First-principles data

wet-etch step in which H3PO4 in water breaks the Ti-O bond of the TiO2 cluster model TiF3-OTi(OH)3, plus 3 explicit H2O, etchant conc. 1 M, route beginning with attachment of the incoming group to the metal | r2SCAN-D4/SMD//B3LYP-D4 (remark: this method missed its lab check; includes the metal's uptake of water; the metal may hold too few waters; forms with a further bridge, which can be much lower, were left out) | Gibbs energy ΔG of the post-reactive complex relative to the reactants at infinite separation (25 °C): -8.2 kJ mol⁻¹
OH⁻-induced Si–Si cleavage of SiH2(OH)-SiH2OH in water (cluster model for Si), 1 M etchant, 3 more waters treated explicitly, associative channel | ωB97M-V/SMD//B3LYP-D4 (remark: this method missed its lab check) | Gibbs energy ΔG of the post-reactive complex relative to the reactants at infinite separation (25 °C): -144.9 kJ mol⁻¹
OH⁻-induced Si–Si cleavage of Si(SiH3)2(OH)-SiH3 in water (cluster model for Si), 1 further explicit water, etchant at 1 mol/L, associative path | DLPNO-CCSD(T)/CBS//B3LYP-D4 plus ωB97M-V/SMD solvation (remark: this method missed its lab check; with so few waters the separated reactants lie too high, so the etchant seems too reactive) | Gibbs energy ΔG of the post-reactive complex relative to the reactants at infinite separation (25 °C): -107.0 kJ mol⁻¹
Si-N bond breaking in silicon nitride (modeled by the cluster Si(NHSiH3)3-NH2) by an aqueous etchant of HF plus H3PO4, reactants plus 3 explicit H2O, preformed etchant complex conc. 1 M, associative mechanism | ωB97M-V/SMD//B3LYP-D4 (remark: this method missed its lab check) | Gibbs energy ΔG of the post-reactive complex relative to the reactants at infinite separation (25 °C): -79.2 kJ mol⁻¹
Si-Si bond cleavage in Si(SiH3)2(OH)-SiH3 (a cluster model of silicon) by HF in aqueous solution, 1 M etchant, 4 more waters treated explicitly, associative channel | r2SCAN-D4/SMD//B3LYP-D4 (remark: this method missed its lab check) | Gibbs energy ΔG of the post-reactive complex relative to the reactants at infinite separation (25 °C): -70.8 kJ mol⁻¹
wet-etch step in which HCl in water breaks the Ti-O bond of the TiO2 cluster model Ti(OH)2F-OTi(OH)3, 3 extra explicit H2O, [preassociated etchant] = 1 M, via initial coordination of the entering group to the metal | LC-ωPBE-D3(BJ)/SMD//B3LYP-D4 (remark: this method missed its lab check; includes the metal's uptake of water; the metal may hold too few waters; forms with a further bridge, which can be much lower, were left out) | Gibbs energy ΔG of the post-reactive complex relative to the reactants at infinite separation (25 °C): 0.4 kJ mol⁻¹
reaction of the HF2⁻ anion with SiF3–OSiH3 (model compound for SiO2) that cleaves the Si–O linkage in water, 1 M etchant, 3 more waters treated explicitly, associative channel | PBE0-D3(BJ)/SMD//B3LYP-D4 (remark: this method missed its lab check) | Gibbs energy ΔG of the post-reactive complex relative to the reactants at infinite separation (25 °C): -31.3 kJ mol⁻¹
Ti–O bond cleavage in Ti(OH)3-OTi(OH)3 (a cluster model of TiO2) by HF together with H3O⁺ in aqueous solution, 3 extra explicit H2O, [preassociated etchant] = 1 M, via initial coordination of the entering group to the metal | LC-ωPBE-D3(BJ)/SMD//B3LYP-D4 (remark: this method missed its lab check; includes the metal's uptake of water; the metal may hold too few waters; forms with a further bridge, which can be much lower, were left out) | Gibbs energy ΔG of the post-reactive complex relative to the reactants at infinite separation (25 °C): -32.3 kJ mol⁻¹